First-principles data

monoclinic Cs₂Rb₃IO₆ [C2/m]; r2SCAN; average Cs Bader charge 0.83 e; average Rb Bader charge 0.84 e; average I Bader charge 3.51 e; average O Bader charge -1.28 e